First-principles data

* C15 NdPt2: PBEsol unit-cell edge length a 7.658 Å [experiment: a = 7.694 Å (C15 Cu2Mg type)]
* dimanganese boride (Mn2B) (I4/mcm), boron-site oxygen, doped with 12.5% oxygen: r²SCAN unit-cell edge length a 5.046 Å, c-axis lattice parameter 4.107 Å, average nearest-neighbor distance at the 10-coordinate dopant site 2.297 Å, volumetric strain based on volume per atom 1.887 %
* La2YLu3O9 (P3m1): r²SCAN unit-cell edge length a 3.715 Å, c-axis lattice parameter 17.65 Å
* Al1 As1 In2 P2 (P3m1): r²SCAN unit-cell edge length a 4.117 Å, c-axis lattice parameter 20.25 Å